1. Cs2ZrBr5I (space group I4mm), +1.6% biaxial strain in the (100) plane: SevenNet-l3i5 (machine-learned potential) strain-induced change in total energy 1.003 meV per atom, average in-plane stress (σ_xx + σ_yy)/2 (tensile > 0) 0.239 GPa
2. Mg3O8V2 (space group Cmce), biaxial ε_∥ = -1%, (001) plane: GGA-PBEsol strain-induced change in total energy 1.564 meV per atom, average in-plane stress (σ_xx + σ_yy)/2 (tensile > 0) -2.303 GPa
3. GeRb2Se4Zn (space group I-42m), biaxial ε_∥ = -1%, (100) plane: LDA strain-induced change in total energy 1.254 meV per atom, average in-plane stress (σ_xx + σ_yy)/2 (tensile > 0) -0.744 GPa
4. RbK2LaBr6 (space group R3), +1% biaxial strain in the (0001) plane, other dimensions held: MACE-MPA-0+D3(BJ) (machine-learned potential) strain-induced change in total energy 0.804 meV per atom, average in-plane stress (σ_xx + σ_yy)/2 (tensile > 0) 0.309 GPa
5. Ga4S2SeTe (space group Cm), biaxial ε_∥ = -1%, (100) plane: vdW-DF-C09 strain-induced change in total energy 1.643 meV per atom, average in-plane stress (σ_xx + σ_yy)/2 (tensile > 0) -1.045 GPa
6. SiSn (space group Pmma), (001)-plane biaxial strain: +3.6%, cell clamped out of plane: GGA-PBEsol strain-induced change in total energy 24.93 meV per atom, average in-plane stress (σ_xx + σ_yy)/2 (tensile > 0) 4.080 GPa
7. Hg4SSe3 (space group Amm2), uniaxial strain ∥ [010]: -1.5%: MACE-MPA-0 (machine-learned potential) strain-induced change in total energy 0.577 meV per atom, uniaxial stress (+ tensile, − compressive) -0.395 GPa
8. Cd2SSe (space group P-4m2), +4.5% biaxial strain in the (110) plane, other dimensions held: r²SCAN strain-induced change in total energy 34.74 meV per atom, average in-plane stress (σ_xx + σ_yy)/2 (tensile > 0) 4.396 GPa
9. Al2AsBP2 (space group P3m1), biaxial ε_∥ = +0.5%, (0001) plane: r²SCAN strain-induced change in total energy 0.571 meV per atom, average in-plane stress (σ_xx + σ_yy)/2 (tensile > 0) 1.028 GPa
10. NaRhS2 (space group P-3m1), under uniaxial strain of +2% in the [11-20] direction, other dimensions fixed: r2SCAN+D3(BJ)-ATM strain-induced change in total energy 3.541 meV per atom, uniaxial stress (+ tensile, − compressive) 3.206 GPa
11. Cu4SSeTe2 (space group P3m1), (10-10)-plane biaxial strain: +3%, cell clamped out of plane: MACE-MPA-0 (machine-learned potential) strain-induced change in total energy 14.40 meV per atom, average in-plane stress (σ_xx + σ_yy)/2 (tensile > 0) 3.204 GPa
12. Al2As2InN (space group P3m1), (0001)-plane biaxial strain: -1.5%, cell clamped out of plane: GGA-PBEsol strain-induced change in total energy 5.853 meV per atom, average in-plane stress (σ_xx + σ_yy)/2 (tensile > 0) -3.144 GPa